Calculated properties

Formula, Case, Functional, "Shortest Mn–S separation, defect charge +1 [Å]", "Shortest Mn–S separation, defect charge 0 [Å]"
2H-tungsten disulfide, interstitial manganese, r2SCAN+rVV10, 2.44, 2.17